Calculated properties

Q: What does DFT (r2SCAN) give for Si: the Si(001) surface with 1 P and 2 H added, and 2 Si removed, structure 5aed02?
A: The net change in energy since the start is -0.56 eV.